An O atom (neighbours Ga at 1.83 Å (which has 3 O), Ga at 1.92 Å (5 O), In at 2.17 Å (5 O); 2.92 Å from the defect) at an O vacancy holding one H (charge 0; as H on metal; the missing O was bonded to 1 Ga and 3 Zn; nearest metals Zn at 1.7 Å, Zn at 1.9 Å, Ga at 2.1 Å, Zn at 2.2 Å and In at 3.4 Å) in amorphous InGaZnO4 was studied in r²SCAN (remark: not checked against measurements; a learned potential made the glass; it may ionize in a larger cell; this form is never the stable one in HSE06), where its isotropic component of the ¹⁷O hyperfine tensor equals -41.0 MHz, its principal ¹⁷O HFCC (smallest in magnitude) equals -34.8 MHz, its ¹⁷O hyperfine coupling A$_{yy}$ (intermediate-magnitude principal value) equals -35.1 MHz and its largest-magnitude principal value of the ¹⁷O hyperfine tensor equals -53.1 MHz.